Computed values

MACE-MPA-0 (machine-learned potential) predicts that tetragonal BaAg2GaGe (I4mm, tetragonal) has an elastic constant C44 of 30.29 GPa, a Poisson's ratio (Hill average) of 0.303, a longitudinal speed of sound in a polycrystal of 3.454 km/s, a transverse speed of sound in a polycrystal of 1.836 km/s and an elastic Debye temperature of 212.4 K.
PET-MAD-S 1.6 (machine-learned potential) gives trigonal Ga2Al2AsSb3 (P3m1, trigonal) an elastic constant C44 of 25.29 GPa, a Poisson's ratio (Hill average) of 0.259, a Vickers hardness (empirical estimate) of 4.606 GPa, a longitudinal speed of sound in a polycrystal of 4.447 km/s, a transverse speed of sound in a polycrystal of 2.536 km/s and an elastic Debye temperature of 277.2 K.
PET-OMat-S (machine-learned potential) predicts that MgMoRh2 (P4/mmm) has an elastic constant C44 of 110.5 GPa, a Poisson's ratio (Hill average) of 0.279, a longitudinal speed of sound in a polycrystal of 5.516 km/s, a transverse speed of sound in a polycrystal of 3.054 km/s and an elastic Debye temperature of 410.8 K.
MACE-MPA-0 (machine-learned potential) predicts that KBe4Sb3 (P4/mmm) has an elastic constant C44 of 11.17 GPa, a Poisson's ratio (Hill average) of 0.346, a longitudinal speed of sound in a polycrystal of 3.768 km/s, a transverse speed of sound in a polycrystal of 1.830 km/s and an elastic Debye temperature of 219.0 K.
HSE gives tetragonal BaSr2SnO (P4/mmm, tetragonal) an elastic constant C44 of 32.66 GPa, a Poisson's ratio (Hill average) of 0.195, a longitudinal speed of sound in a polycrystal of 4.199 km/s, a transverse speed of sound in a polycrystal of 2.585 km/s and an elastic Debye temperature of 275.9 K.
MACE-MPA-0 (machine-learned potential) predicts that rhombohedral YZr3Al8 (R3m, rhombohedral) has an elastic constant C44 of 77.33 GPa, a Poisson's ratio (Hill average) of 0.236, a longitudinal speed of sound in a polycrystal of 7.155 km/s, a transverse speed of sound in a polycrystal of 4.206 km/s and an elastic Debye temperature of 527.2 K.
MACE-MPA-0 (machine-learned potential) predicts that ScIr2Ga2 (I4/mmm) has an elastic constant C44 of 28.10 GPa, a Poisson's ratio (Hill average) of 0.374, a longitudinal speed of sound in a polycrystal of 4.195 km/s, a transverse speed of sound in a polycrystal of 1.880 km/s and an elastic Debye temperature of 244.3 K.
PET-MAD-S 1.6 (machine-learned potential) predicts that tetragonal Hg4S2SeTe (I-4, tetragonal) has an elastic constant C44 of 20.76 GPa, a Poisson's ratio (Hill average) of 0.376, a longitudinal speed of sound in a polycrystal of 2.937 km/s, a transverse speed of sound in a polycrystal of 1.308 km/s and an elastic Debye temperature of 142.7 K.